Calculated properties

* tetragonal AgCu<sub>2</sub>AsS<sub>4</sub> (space group I-42m, tetragonal): HSE06 modulus of elasticity in tension 67 GPa, shear modulus 25 GPa, K 67 GPa
* Tl2HgCd3Te5 (space group Cm): r²SCAN+rVV10 modulus of elasticity in tension 29 GPa